Formula  Space group  Theory  Remark  Product of bulk resistivity and electron mean free path for current along a, with constant mean free path [×10⁻¹⁶ Ω m²]  ρ₀λ product along b (constant mean free path approximation) [×10⁻¹⁶ Ω m²]  ρλ along the c axis at constant λ [×10⁻¹⁶ Ω m²]  Orientation-averaged ρ₀λ figure of merit in the constant-mean-free-path approximation [×10⁻¹⁶ Ω m²]
IrTa  Pmma, #51  RPBE  not checked against measurements; the lattice has imaginary phonons at 295 K in one or more functionals  11.8  6.73  10.2  9.06
CoReB  Pnma, #62  r2SCAN + SOC  not checked against measurements; the lattice has imaginary phonons at 295 K in one or more functionals  28.5  9.52  20.2  15.8